Tl2ZnSiS4 in C2/m
functional: DFT-PBE
effective mass of electrons: 0.41 mₑ